formula & space group & method & remark & mixing enthalpy with respect to Pm$\bar{3}$m Pd$_3$Sn and Pm$\bar{3}$m Ag$_3$Sn [meV atom⁻¹] \\
\hline
Ag2PdSn & P4/mmm & PET-OMAD-S (machine-learned potential) & doubtful: the cell and its end members may not have kept one structure & 15.96 \\